Task: estimate the rSCAN result for AlIn3 [#139] (remark: doubtful: the cell and its end members may not have kept one structure).
Answer: enthalpy of mixing ΔH_mix with respect to pure I4/mmm indium and I4/mmm aluminum 136.4 meV/atom

Task: estimate the rSCAN result for AlIn [#123] (remark: doubtful: the cell and its end members may not have kept one structure).
Answer: enthalpy of mixing ΔH_mix with respect to pure I4/mmm indium and I4/mmm aluminum 212.7 meV/atom